When a cerium-on-tin substitution (Ce_{Sn}) in Zn2SnO4 (P4_122, no. 91) is calculated with DFT-r2SCAN, the cerium Bader net charge at a total defect charge of 0 is 2.33 e.